Calculated properties

| Compound | Space group | Case | Functional | Remark | Result |
|---|---|---|---|---|---|
| monoclinic GaInO4Zn | P2/m, no. 10 | defect pair of Li substituting for Zn and F substituting for O (Li(Zn)–F(O)), cation-ordered cell, minimum-energy defect configuration for every charge state | HSEsol | the supercell may bias an open shell's anisotropy; not checked against measurements | lowest principal value of the elastic dipole tensor for q = +1, E_F = E_VBM (positive = expansive) 1.3 eV; intermediate principal component of the defect elastic dipole in charge state +1, Fermi energy at the valence-band maximum, positive for a defect that expands the host 1.5 eV; elastic dipole tensor, max. principal value (q = +1, E_F at VBM, > 0 for expansion) 2.5 eV |
| β-CSi | - | Be substituting for C (Be(C)), RTA at 300 K, 1×10²⁰ cm⁻³ defects in the +4 charge state, Be displaced on relaxation into an interstitial–vacancy-like pair, without phonon–carrier scattering | PBEsol (partly with r2SCAN force constants) + T-matrix and Boltzmann transport | the same calculation in r2SCAN missed its lab check on dopants that give free carriers; the defect's scattering is probably a little low; may not be converged in the phonon mesh; from a small supercell, whose images affect the defect strongly | frequency up to which the spectral thermal conductivity integrates to 50% of κ_lat 2.3 THz; phonon MFP at 50% thermal conductivity accumulation 1900 nm |
| the reaction NH* + O* → OH* + N* on Si-terminated tetragonal MoSi2(112) | - | - | harmonic transition-state theory on optB88-vdW//rev-vdW-DF2 | the same calculation in rev-vdW-DF2 missed its lab check on barriers; the surface itself rearranges | base-10 logarithm of the per-site reverse rate constant in s⁻¹ at 300 °C and unit coverages 7.3 |
| bond scission of adsorbed MoHOCl3 that gives MoOCl3* and H* on molybdenum (110) | - | - | RPBE//rev-vdW-DF2 | this method puts whole depositions too far uphill | ΔE_rxn (species adsorbed separately) -0.31 eV |
| bare Ge(111), with adatoms and rest atoms (2×2) | - | etch step NF3(g) → F (on 1 Ge) + NF2 (near the surface, with no covalent bond to it) (NF3 breaking its N-F bond), 1.66 nm² supercell | r2SCAN+rVV10 | - | zero-point energy correction to the activation barrier, relative to the adsorbed state -0.05 eV; ZPE correction to E_TS (referenced to separated reactants) -0.04 eV; zero-point vibrational energy correction to the adsorption energy before reaction 0.01 eV |
| amorphous Ga-Zn oxide (Ga:Zn = 5:1) | - | O atom (neighbours Ga at 1.88 Å (which has 5 O), Ga at 1.89 Å (4 O), Ga at 1.90 Å (4 O); 3.65 Å from the defect) at an O vacancy holding one H (charge +1; as H on metal; the missing O was bonded to 2 Ga and 1 Zn; nearest metals Ga at 1.9 Å, Ga at 2.0 Å, Ga at 3.2 Å, Ga at 3.3 Å and Zn at 3.5 Å) | r²SCAN | not checked against measurements; a learned potential made the glass; without the cell's charged background, about 0.2 eV higher per unit of positive charge; with the core hole its sign may differ | initial-state O 1s binding energy relative to the average for oxygen in the defect-free film 0.19 eV; initial-state O 1s core-level binding energy shift relative to the same atom in the defect-free structure -0.75 eV |
| dangling bond on an O atom bonded to one Si, near the interface between SiO2 and Si(001), model 4 | - | 3.1 Å into the a-SiO2 from interface 2 | HISS | one site in one model; shallow levels aren't counted; a metastable neutral radical may be missing | equilibrium charge state for any Fermi level position in the Si gap -1 e |
| amorphous 10:1:1 indium-gallium-zinc oxide | - | O atom (bonded to 2 In and 1 Ga; 3.04 Å from the defect) at interstitial H (charge -1; as H on metal; nearest metals In at 1.9 Å, In at 2.3 Å, In at 2.9 Å, Ga at 3.1 Å and Ga at 3.4 Å) | r²SCAN | such values missed their lab check; a learned potential made the glass; usually not the lowest form at this charge | ¹⁷O quadrupole coupling C_Q (eQV_zz/h) 4.85 MHz; quadrupolar asymmetry parameter η_Q 0.61 |
| amorphous SiO2 with 4.1 OH per nm² | - | reaction O-H* + Mo(PhEt)2 → O-Mo(PhEt)(PhEt·H)* (Mo(PhEt)2 = bis(ethylbenzene)molybdenum) at a full inhibitor layer of bis(dimethylamino)dimethylsilane (bound by SiMe2(NMe2)2 + H* → SiC4H12N* + C2H7N; 2.1 per nm²), less one molecule per cell,, 1.45 nm² cell, gas at 10 Pa | transition-state theory on r2SCAN+rVV10 | not checked against measurements; a lower path may exist; a spectator ligand has slipped on or left its metal; an unconfirmed saddle; one patch of a glass that a learned potential made; the reference layer relaxed to a lower form; the slab has a lower form; with estimated vibrations | Arrhenius activation energy E_a with the adsorbed state as initial state, T = 250 °C 2.55 eV; log10 of the first-order pre-exponential factor for reaction of the adsorbed species in s⁻¹ at 250 °C 12.7; common logarithm of the forward reaction rate coefficient (per second, from the adsorbed state) at 250 °C -11.8; decadic logarithm of the reverse reaction rate constant, k in s⁻¹, at 250 °C -3.1; log10 of the reactive sticking coefficient at 250 °C -22.5 |
| Si(001)-(2×1):Cl at an in-plane strain of +3.0% | - | reaction SiH4(g) + Cl* → H* + SiH3Cl(g) (exchange with a surface group; the two bonds swap partners) at a surface Si atom, 2.51 nm² supercell | r2SCAN+rVV10 | not checked against measurements | surface reaction barrier from the adsorbed reactant, E_act 1.47 eV; transition state energy with respect to the isolated reactants 1.35 eV; backward barrier from the adsorbed products 1.44 eV; energetic span δE, max(E_j − E_i) with state j after state i, desorption included 1.47 eV |
| polar orthorhombic (Pca21) HfO2 with Ca on 3.12% of the cation sites and compensating vacancies on 1.56% of the O sites | - | (001) film at +1% biaxial strain, one quasi-random Hf31CaO63 cell, uniform polarization reversal with oxygen crossing the cation planes, through Pbcm | LDA | not checked against measurements | energy barrier to polarisation reversal, ΔE_b 162.5 meV per formula unit; relative energy of the reversed state (initial state = 0, dopants not redistributed) -0.1 meV per formula unit; spontaneous polarization P_s (half the switched charge along c) 66.4 μC cm⁻² |
| monolayer PtS2 supported on a monolayer of polar α-phase In2Se3 | - | 2×2 overlayer on a (√3×√3)R30° polar substrate strained to fit, octahedral side up, substrate P↓ (away from PtS2) | HSE06 on r2SCAN+rVV10 geometries | not checked against measurements | valence band maximum relative to the vacuum above (at 0.67 of the way from Γ to M in the supercell's folded zone) -6.858 eV; layer 1 character of the valence-band maximum (bottom layer = 1) 34 %; layer 2 character of the valence-band maximum (bottom layer = 1) 66 %; E_CBM − E_vac (top-side vacuum, Γ of the supercell BZ) -5.464 eV; proportion of the conduction-band-edge state localised in layer 1 from the bottom 98 %; proportion of the conduction-band-edge state localised in layer 2 from the bottom 2 % |